Computed values

* NH2/NH-terminated β-Si3N4(0001) (6.0 and 6.0 nm⁻², respectively), reaction N-H* + AlBr3 → N-AlBr2* + HBr (first ligand exchange), simulation box cross-sectional area: 1.50 nm2: RPBE//r²SCAN+rVV10 (remark: not checked against measurements) energy of adsorption of the unreacted species (exothermic taken as negative) -1.18 eV, energy of reaction ΔEr (reactants and products both separated) 0.22 eV, E_rxn at the preferred site among those considered (non-interacting reactants to non-interacting products) 0.14 eV, ΔE_rxn from separated reactants to products still adsorbed on the surface 0.17 eV, desorption energy of the gas-phase product 0.04 eV
* hydroxylated (101) face of α-cristobalite (SiO2) bearing 4.9 Q³ silanols per nm², etch step (*O)2Si(OH)2 + H2O(g) → (*O)Si(OH)3 + *OH (H2O breaking the Si-O back bond, with a neighbouring group of the surface as the proton's relay; once the site has reacted with 1 H2O), simulation box with 1.63 nm² in-plane area: RPBE//r²SCAN+rVV10 (remark: not checked against measurements) adsorption energy of the pre-reaction complex (negative if exothermic) -0.35 eV, relative energy of the product (separated reactants = 0) 0.11 eV, reaction energy E_rxn of product formation at the best site located, referenced to infinitely separated reactants 0.15 eV
* clean W(110), reaction Ni(CO)4 → Ni(CO)3* + CO* (dissociative adsorption), slab model with a 1.13 nm² lateral cell: rev-vdW-DF2//r²SCAN+rVV10 (remark: not checked against measurements) precursor-state adsorption energy before reaction (negative = bound) -4.56 eV, product energy referenced to the separated reactants -4.50 eV, E_rxn at the most stable site found (product vs. separated reactants) -4.76 eV
* otherwise H-covered Si(110), reaction AsH2C(CH3)3(g) → AsHC(CH3)3* + H* (dissociative adsorption) at two top atoms that face each other across a trough (bare Si and bare Si), 1.25 nm² cell: r²SCAN+rVV10 (remark: not checked against measurements; that state lies past the path's highest saddle) precursor-state adsorption energy before reaction (negative = bound) -1.12 eV